DFT results

Formula & Method & Result \\
\hline
Σ13(320) grain boundary in Mo (second structure) with C at interstitial site 1 & r2SCAN (our DFT code, on a learned potential's structure, mesh ang: 32) & per-defect segregation energy -2.16 eV \\
Si diffusion hop along the Al-Si³⁺-O path in Si(110)/SiO2 interface model E with Al on the Si⁰ site (entry 54: d(Si-Si) = 2.30 Å, ∠Si-O-Si = 146°) & HSE06 & formation energy referenced to the atom in crystalline Si 2.13 eV; reaction energy ΔE for the diffusion step 2.28 eV; migration barrier height ΔEm 3.16 eV \\
O/Rh(1 ML)/Pt(111) & the mean of r2SCAN and BEEF-vdW & Ead of O at 1/4 ML coverage -2.51 eV; differential O adsorption energy from 1/4 to 1/2 ML -1.99 eV; adsorption energy E_ads of the O added between 1/2 and 1 ML -1.48 eV; adsorbate-induced work function change at 1/4 ML 0.36 eV; surface-normal vibrational wavenumber of O at 1/4 ML 430 cm-1; ΔE for exchanging the top two layers in the presence of oxygen 0.31 eV per atom \\
sulfur jump along Si(IV)-N-Si(IV) in -2.1%-strained amorphous SiO2 (model B, across bridge 1, a 114° Si-O-Si bridge with O replaced by N) & HSE06 (VASP, on a learned potential's structure) & migration barrier height ΔEm 0.59 eV \\
phosphorus impurity replacing the silicon atom at site 3 (surrounded by 4 Ti and 2 Si) in atomic plane 1 of sample 6 of an amorphous Ti0.50(Si,Ge)0.50 contact to Si0.5Ge0.5 & r2SCAN (VASP, unrelaxed, k points: 2) & ΔE_seg (bulk reference) -1.47 eV; ΦBn shift -0.058 eV \\
O/Ir/Ir/Pt(111) & the mean of r2SCAN and BEEF-vdW & Ead of O at 1/4 ML coverage -1.80 eV; ΔE for exchanging the top two layers in the presence of oxygen 0.00 eV per atom \\
O on Nb(110) under +0.5% strain & the mean of r2SCAN and BEEF-vdW & Ead of O at 1/4 ML coverage -4.82 eV; surface-normal vibrational wavenumber of O at 1/4 ML 467 cm-1; ΔE for exchanging the top two layers in the presence of oxygen 0.00 eV per atom \\
a Σ3(111) grain boundary in Co with N for its tight atom, in a 4-fold cell & LDA (VASP) & per-defect segregation energy 2.13 eV; interfacial energy of the grain boundary 1.58 J/m^2 \\
Si/amorphous Ti0.50Si0.50 interface (sample 7) with Sb in place of Si at site 3 of layer 1 (neighboring atoms: 4 Ti and 2 Si) & r²SCAN & volume expansion caused by the dopant 12.2 Å3; energy change remaining after removal of the dopant 0.013 eV; size of the volume change retained after the dopant is taken out 2.3 Å3 \\
P for Si in plane 2 (site 1, with 4 Si as neighbours) at a contact of amorphous Ti0.50Si0.50 on Si, sample 14 & HSE06 + SOC & ΔE_seg (bulk reference) -0.85 eV; ΦBn shift -0.112 eV \\
AlCl insertion into ClH2Si-Cl & r2SCAN (PySCF) & ΔrE -137.61 kJ mol⁻¹ \\
the insertion of SiF2 into H3Si-OH & MP2 (Psi4, basis: jun-cc-pV(Q+d)Z) & ΔrE -168.19 kJ mol⁻¹ \\
Si/amorphous Pt0.50Si0.50 interface (sample 2) with Sb in place of Si at site 1 of layer 1 (neighboring atoms: 2 Pt and 2 Si) & a tunnelling model on HSE06 + SOC & log base 10 of the area-specific contact resistance in Ω cm² -8.58 \\
a Σ5(210) grain boundary in Cu with C in hole 1 and C in hole 2 & HSE06 (VASP, on a learned potential's structure, coarse mesh) & per-defect segregation energy -1.63 eV; interfacial energy of the grain boundary -2.74 J/m^2 \\
Σ3(111) GB in Mo with a vacancy at its large-volume site, in a 2× supercell & r2SCAN (our DFT code, on a learned potential's structure, mesh ang: 32) & per-defect segregation energy -2.34 eV; interfacial energy of the grain boundary 2.426 J/m^2 \\
Σ13(320) Cu grain boundary with O at interstitial site 3 & r²SCAN & per-defect segregation energy -1.16 eV; interfacial energy of the grain boundary 0.0400 J/m^2; excess volume per unit area 0.624 Å; specific GB resistivity γ 0.744 fΩ m² \\
the insertion of GeH(NH2) into H3C-SiH3 & CCSD(T) at the basis limit & insertion barrier relative to separated reactants 141.34 kJ mol⁻¹; ΔrE -69.81 kJ mol⁻¹; singlet–triplet gap of the inserting species 192.41 kJ mol⁻¹ \\
O on Al(111) under -2% strain & the mean of r2SCAN and BEEF-vdW & Ead of O at 1/4 ML coverage -4.39 eV; differential O adsorption energy from 1/4 to 1/2 ML -4.59 eV; surface-normal vibrational wavenumber of O at 1/4 ML 403 cm-1; ΔE for exchanging the top two layers in the presence of oxygen 0.00 eV per atom \\
O on Fe(110) under +8% strain & HSE06 (our DFT code) & Ead of O at 1/4 ML coverage -3.90 eV; adsorbate-induced work function change at 1/4 ML 0.76 eV \\
Al for Si in the film (site 1, with 4 Ti and 3 Si as neighbours) at a contact of amorphous Ti0.50Si0.50 on Si, sample 3 & r²SCAN & volume expansion caused by the dopant 0.532 Å3; energy change remaining after removal of the dopant 0.00094 eV; size of the volume change retained after the dopant is taken out 0.075 Å3 \\
a Σ11(332) grain boundary in Cu with S in hole 1 and C in hole 3 and its roomy atom taken out and S for its tight atom & r2SCAN (our DFT code, on a learned potential's structure, cutoff ev: 500, mesh ang: 28, transmission mesh ang: 130) & specific GB resistivity γ 1.100 fΩ m² \\
Sb hopping along Si³⁺-O-Si⁴⁺ at a Si(110)/SiO2 interface, model C (across 5: Si-O-Si 132°) & HSE06 & reaction energy ΔE for the diffusion step 0.140 eV \\
a Σ19(331) grain boundary in Cu with S in hole 1 & LDA (CP2K, on a learned potential's structure) & specific GB resistivity γ 0.837 fΩ m² \\
Pb hopping along Si³⁺-Ge(for Si³⁺)-O at a Si(001)/SiO2 interface, model B (entry 1: Si-Si 2.26 Å, Si-O-Si 123°) at +2.5% strain & PET-MAD (a learned potential) & reaction energy ΔE for the diffusion step -0.200 eV \\